Simulation summary

HSE06 gives BaOsO5 [Imm2] a calculated VBM–CBM gap of 2.68 eV.
r2SCAN gives hexagonal ScMg₁₅ [P6̄m2] a hyperbolic bandwidth of 0.00 eV and a ⟨ε2^inter⟩ (800–2500 nm) of 83.
r2SCAN predicts that Ba6Bi2Al12O27 [R3] has an average partial charge on barium by Bader partitioning of 1.63 e, an average partial charge on bismuth by Bader partitioning of 1.84 e, an average partial charge on aluminum by Bader partitioning of 2.56 e and an average partial charge on oxygen by Bader partitioning of -1.64 e.
r2SCAN+rVV10 predicts that triclinic C₁₁H₁₅NO₅ [P1̄] has an electron effective mass of 13.00 m0.